Computed values

rev-vdW-DF2//r2SCAN+rVV10 gives (cyclopentadienyl)tris(dimethylamido)zirconium adsorbed on a full inhibitor layer of butanethiol (bound by BuSH + OH* → C4H9S* + H2O; 3.3 per nm²), less one molecule per cell, on amorphous HfO2 surface with an OH density of 6.7 nm⁻² (simulation cell cross-section 1.19 nm²) (remark: not checked against measurements; one patch of a glass that a learned potential made) an energy of molecular adsorption, with negative values meaning bound of -0.91 eV.

r2SCAN+rVV10 predicts that the reaction [C6H6N]* + SiH3(NSi2H6) → NSi2H6* + [C6H6N]SiH3 at a full inhibitor layer of aniline (bound by aniline → C6H6N* + ½ H2; 5.4 per nm²), less one molecule per cell, on pristine Cu(111) (simulation cell cross-section 1.48 nm²) (remark: not checked against measurements; other bonds change too; the by-product is still bonded) has an energy change on going from the separated reactants to an intermediate that retains the by-product of -0.53 eV.

transition-state theory on r2SCAN+rVV10 gives bis(cyclopentadienyl)ruthenium adsorbed on Ru(0001) slab carrying a complete H adlayer in the fcc hollows (simulation cell cross-section 1.01 nm²) (remark: not checked against measurements; another reaction may be faster) an Arrhenius activation energy Ea,des for desorption of the intact molecule, T = 250 °C of 0.52 eV, a log10(ν_des / s⁻¹) for desorption of the intact molecule at 250 °C of 15.9, a log10 of the molecular desorption rate constant in s⁻¹ at 150 °C of 9.7, a log10 of the molecular desorption rate constant in s⁻¹ at 250 °C of 10.9, a log10 of the molecular desorption rate constant in s⁻¹ at 350 °C of 11.7 and a log10 of the molecular desorption rate constant in s⁻¹ at 450 °C of 12.3.

rev-vdW-DF2//r2SCAN+rVV10 gives the reaction Mo(cht)(CO)3 → Mo(cht)(CO)2* + CO* (and then CO leaves to the gas; Mo(cht)(CO)3 = tricarbonyl(cycloheptatriene)molybdenum) at a full inhibitor layer of ethanol (bound by EtOH → C2H5O* + ½ H2; 6.7 per nm²) on pristine TiN(100) (simulation cell cross-section 1.78 nm²) (remark: not checked against measurements) a ΔE_rxn (separated reactants → adsorbed products) of 1.46 eV and an E(separated products) − E(separated reactants) of 1.63 eV.

transition-state theory on r2SCAN+rVV10 predicts that the reaction AlMe2(OiPr) → AlC4H10O* + CH3* (AlMe2(OiPr) = isopropoxodimethylaluminium) at a full inhibitor layer of aniline (bound by aniline → C6H6N* + ½ H2; 2.7 per nm²), less one molecule per cell, on pristine W(110) (in-plane cell area 1.48 nm², pressure of the gas 10 Pa) (remark: not checked against measurements; the product can fall back, so it assumes a further step that takes 1 s; with estimated vibrations) has a log10 of the site-normalized net reaction rate in s⁻¹ at 150 °C, with competing channels neglected of 3.1, a log10 of the site-normalized net reaction rate in s⁻¹ at 250 °C, with competing channels neglected of 2.5 and a log10 of the site-normalized net reaction rate in s⁻¹ at 350 °C, with competing channels neglected of 2.1.

rev-vdW-DF2//r2SCAN+rVV10 predicts that the reaction O-H* + Ru(tmm)(CO)3 → O-Ru(CO)3(tmm·H)* (Ru(tmm)(CO)3 = tricarbonyl(trimethylenemethane)ruthenium) at a full inhibitor layer of octylphosphonic acid (bound by OctPO3H2 + OH* → PC8H18O3* + H2O; 4.1 per nm²), less one molecule per cell, on amorphous SiO2 with 4.1 OH per nm² (1.45 nm² cell) (remark: not checked against measurements; one patch of a glass that a learned potential made; the reference layer relaxed to a lower form; the slab has a lower form) has a ΔE_rxn (separated reactants → adsorbed products) of 1.17 eV.